First-principles data

vanadium aluminum germanide V<sub>6</sub>AlGe in No. 38 | DFT (LDA) | computed bandgap energy 0.0 eV
CaAuZn2Si in I4mm, -3.6% uniaxial strain along [100] | DFT (r2SCAN) | volume per atom 18 Å^3/atom